compound & theory & remark & result \\
\hline
P-4m2 InGaP2(100) [zincblende (110)] on R-3m RbTmS2(10-14) & r2SCAN+rVV10 with HSE06 band edges & 4f levels left out & valence band lineup (film measured from the substrate) 1.18 eV; conduction band lineup (film measured from the substrate) -0.23 eV \\
largely disordered Lu$_{3}$W gate electrode on amorphous HfSiO$_{4}$, interfacial oxygen 7 nm⁻² & r²SCAN & a learned potential made the glass & vacuum WF of the gate electrode with the dielectric removed 3.293 eV \\